decomposition of surface-bound HCN to surface-bound CN and hydrogen adatom on Rh(100) by rev-vdW-DF2 (remark: this method missed its lab check) → activation energy (Ea) relative to the adsorbed reactant state 0.63 eV, TS energy vs. gas-phase reactant -1.57 eV
*MoOCl₃ → *MoOCl₂ + *Cl on NH*-precovered Mo(110), 10.7 NH* nm⁻², 1.12 nm² surface supercell by r2SCAN+rVV10//rev-vdW-DF2 (remark: the same calculation in rev-vdW-DF2 missed its lab check on clean surfaces' barriers; the layer rearranges into a higher form than its reference, and a lower one may exist; it may split as it lands) → activation energy (Ea) relative to the adsorbed reactant state 0.37 eV
the reaction Ir(acac)(CO)2* → Ir(CH3C(O)CC(CH3)O)(CO)2* + H* on Ir(211) precovered with 6.6 CH3 per nm², 1.82 nm² cell, acac: acetylacetonate by RPBE//rev-vdW-DF2 (remark: the reactant is unbound in this method, so this means little; the top lies below the separated reactants or products) → activation energy (Ea) relative to the adsorbed reactant state -0.22 eV
reaction Hf(NH3)Cp2Cl2* → Hf(HCl)(NH2)Cp2Cl* on Hf/N-terminated HfN(100) by RPBE//rev-vdW-DF2 (remark: the barrier may be far too high, as the path may not begin at the reactant's lowest pose; only an estimate, as no saddle converged) → activation energy (Ea) relative to the adsorbed reactant state 2.59 eV
reaction Ru(hfac)2(CO)2* → Ru(hfac)(CO)2* + hfac* on Ru(0001) precovered with 3.8 CO per nm², 1.59 nm² cell, hfac: hexafluoroacetylacetonate by optB88-vdW//rev-vdW-DF2 (remark: the same calculation in rev-vdW-DF2 missed its lab check on clean surfaces' barriers; a lower path may have been missed; DFT didn't follow the whole path; an earlier saddle may be higher) → activation energy (Ea) relative to the adsorbed reactant state 0.59 eV, TS energy vs. gas-phase reactant -2.44 eV
reaction Al(CH3)2Cl* → Al(CH3)2* + Cl* on Al-terminated RuAl(100) precovered with 1.9 dmbd per nm², 1.61 nm² cell, dmbd: 2,3-dimethylbutadiene by optB88-vdW//rev-vdW-DF2 (remark: the same calculation in rev-vdW-DF2 missed its lab check on clean surfaces' barriers; the barrier may be too high, as the path starts above the reactants' lowest state; the saddle has no imaginary mode on a rigid slab) → activation energy (Ea) relative to the adsorbed reactant state 0.68 eV, TS energy vs. gas-phase reactant -0.95 eV
reaction Al(acac)(CH3)2* → Al(CH3)2* + acac* on Al/Cu-terminated θ-CuAl2(101), acac: acetylacetonate by optB88-vdW//rev-vdW-DF2 (remark: the same calculation in rev-vdW-DF2 missed its lab check; the barrier may be far too high, as the path may not begin at the reactant's lowest pose; DFT didn't follow the whole path) → activation energy (Ea) relative to the adsorbed reactant state 0.73 eV, TS energy vs. gas-phase reactant -0.58 eV
reaction SiHCl₃* → SiHCl₂* + Cl* on Si-terminated tetragonal MoSi₂(112) precovered with 1.8 C₆H₆ per nm², 1.65 nm² surface supercell by rev-vdW-DF2 (remark: this method missed its lab check on clean surfaces' barriers; a lower path may have been missed; the saddle is mainly another motion than the bond's breaking) → activation energy (Ea) relative to the adsorbed reactant state 0.49 eV, TS energy vs. gas-phase reactant -0.12 eV
reaction cyclo[CH(Si)CHCHCHCH]* → (Cp)* + Si* on Co/Si-terminated CoSi2(110) by rev-vdW-DF2 (remark: this method missed its lab check) → activation energy (Ea) relative to the adsorbed reactant state 0.66 eV